Compound & Symmetry & Functional & Formation energy [eV per atom] \\
\hline
BKLi2O3 & Pnma & r2SCAN meta-GGA & -2.33 \\
GaIn2S & R-3m & r2SCAN+rVV10 & -0.27 \\
SiH & P-3m1 & r2SCAN+rVV10 & 0.05 \\
Cl2I2Sn & C2/c & r2SCAN+rVV10 & -0.79 \\
C5HfTi5 & C2/m & r2SCAN meta-GGA & -0.92 \\
HgO6PtTe & P-31c & r2SCAN+rVV10 & -0.84 \\
Ba2O7Sb2 & Imma & r2SCAN+rVV10 & -2.32 \\
CoNiPt2 & P4/mmm & r2SCAN meta-GGA & -0.13 \\
Al16Hf6Rh7 & Fm-3m & r2SCAN meta-GGA & -0.86 \\
Mg4Se3S & R3m & r2SCAN meta-GGA & -1.50 \\
F5NaTe & Pbcm & r2SCAN+rVV10 & -2.54 \\
AlO3V & R-3 & r2SCAN+U & -2.93 \\
Ga2O7Si2 & P21/c & HSE06 hybrid DFT & -2.45 \\
Na4BaAs2 & R-3m & r2SCAN+rVV10 & -0.76 \\
Ag2GeMgO4 & I-4 & r2SCAN meta-GGA & -1.48 \\
Al4DyFe & Pmma & r2SCAN meta-GGA & -0.40 \\